DFT results

orthorhombic La6Au2In (Immm) / DFT-r2SCAN / formation energy -0.53 eV per atom